Compound & Symmetry & observed & Functional & Result \\
\hline
In$_2$Te$_5$ & No. 87 & - & DFT (PBEsol) & mass per unit volume 6.196 g/cm3; ⟨d$_{NN}$⟩ 2.856 angstrom; a-axis length 7.986 angstrom; cell length c 7.292 angstrom; average distance between In and its 4 nearest neighbours 2.829 angstrom \\
Nb$_3$W & No. 225 & - & DFT (PBE) & mass per unit volume 11.02 g/cm3; ⟨d$_{NN}$⟩ 2.829 angstrom; a-axis length 6.533 angstrom; average distance between Nb and its 8 nearest neighbours 2.829 angstrom; average distance between W and its 8 nearest neighbours 2.829 angstrom \\
Pt$_3$Al$_4$ & No. 12 & - & DFT (PBE) & mass per unit volume 9.260 g/cm3; ⟨d$_{NN}$⟩ 2.475 angstrom; a-axis length 12.08 angstrom; lattice parameter b 3.669 angstrom; cell length c 6.070 angstrom; β angle of the conventional unit cell 112.4 degrees \\
CuAu-ordered AlGaN2 & P-4m2 & - & DFT (PBE) & mass per unit volume 4.616 g/cm3; ⟨d$_{NN}$⟩ 1.924 angstrom; average distance between Al and its 4 nearest neighbours 1.909 angstrom; average distance between Ga and its 4 nearest neighbours 1.969 angstrom \\
Na2SrGeS4 & I-42m & Na2SrGeS4 (trigonal, R3c): density = 2.998 g/cm³ (calculated from X-ray cell) & DFT (PBEsol) & mass per unit volume 2.942 g/cm3; ⟨d$_{NN}$⟩ 2.442 angstrom; a-axis length 7.154 angstrom; cell length c 7.379 angstrom; average distance between Na and its 4 nearest neighbours 2.687 angstrom \\
Sc$_3$InGa$_2$N$_6$ & No. 8 & - & DFT (PBEsol) & mass per unit volume 6.049 g/cm3; ⟨d$_{NN}$⟩ 2.172 angstrom; a-axis length 16.10 angstrom; lattice parameter b 3.140 angstrom; cell length c 5.448 angstrom; β angle of the conventional unit cell 109.4 degrees \\
NbTa3Se8 & C2/m & - & r2SCAN meta-GGA & mass per unit volume 7.823 g/cm3; ⟨d$_{NN}$⟩ 2.550 angstrom; a-axis length 11.80 angstrom; lattice parameter b 6.979 angstrom; cell length c 6.536 angstrom; β angle of the conventional unit cell 90.07 degrees \\
CuPdSn$_8$ & No. 21 & - & r2SCAN meta-GGA & mass per unit volume 7.729 g/cm3; ⟨d$_{NN}$⟩ 2.781 angstrom; a-axis length 6.399 angstrom; lattice parameter b 11.77 angstrom; cell length c 6.390 angstrom; average distance between Cu and its 8 nearest neighbours 2.778 angstrom \\
IrNi$_3$Ge$_2$Si$_2$ & No. 6 & - & DFT (PBE) & mass per unit volume 8.681 g/cm3; ⟨d$_{NN}$⟩ 2.355 angstrom; a-axis length 5.345 angstrom; lattice parameter b 3.439 angstrom; cell length c 11.86 angstrom; β angle of the conventional unit cell 90.09 degrees \\
NiCu$_2$Au & No. 10 & - & DFT-LDA & mass per unit volume 12.98 g/cm3; ⟨d$_{NN}$⟩ 2.549 angstrom; a-axis length 4.390 angstrom; lattice parameter b 2.665 angstrom; cell length c 8.535 angstrom; β angle of the conventional unit cell 101.4 degrees \\
BaSrHfSnO6 & I-4 & - & DFT (PBEsol) & mass per unit volume 7.432 g/cm3; ⟨d$_{NN}$⟩ 2.193 angstrom; a-axis length 5.781 angstrom; cell length c 8.265 angstrom; average distance between Hf and its 6 nearest neighbours 2.063 angstrom; average distance between Sn and its 6 nearest neighbours 2.069 angstrom \\
Al2SbBi & I-42d & - & DFT (PBE) & mass per unit volume 5.040 g/cm3; ⟨d$_{NN}$⟩ 2.724 angstrom; a-axis length 6.331 angstrom; cell length c 12.65 angstrom; average distance between Al and its 4 nearest neighbours 2.741 angstrom \\
Al$_3$BP$_4$ & No. 215 & - & DFT-LDA & mass per unit volume 2.539 g/cm3; ⟨d$_{NN}$⟩ 2.147 angstrom; a-axis length 5.205 angstrom; average distance between B and its 4 nearest neighbours 2.033 angstrom; average distance between Al and its 4 nearest neighbours 2.337 angstrom \\
ordered GaP$_{0.5}$As$_{0.5}$ & No. 26 & - & DFT (PBEsol) & mass per unit volume 4.779 g/cm3; ⟨d$_{NN}$⟩ 2.377 angstrom; a-axis length 3.910 angstrom; lattice parameter b 6.771 angstrom; cell length c 6.442 angstrom; average distance between Ga and its 4 nearest neighbours 2.402 angstrom \\
Zr4Co4Bi3Sb & P-43m & - & DFT (PBE) & mass per unit volume 9.442 g/cm3; ⟨d$_{NN}$⟩ 2.668 angstrom; a-axis length 6.191 angstrom; average distance between Bi and its 4 nearest neighbours 2.694 angstrom; average distance between Sb and its 4 nearest neighbours 2.643 angstrom \\
SrCa$_3$Hf$_2$Sn$_2$O$_{12}$ & No. 81 & - & DFT (PBEsol) & mass per unit volume 6.437 g/cm3; ⟨d$_{NN}$⟩ 2.133 angstrom; a-axis length 5.612 angstrom; cell length c 8.142 angstrom; average distance between Sr and its 8 nearest neighbours 2.684 angstrom; average distance between Ca and its 8 nearest neighbours 2.638 angstrom \\